Calculated properties

Formula & Space group & Method & Volume [Å³ per atom] \\
\hline
SnCd2S2Te & I4/mmm, tetragonal & rMS-RPBEl & 25 \\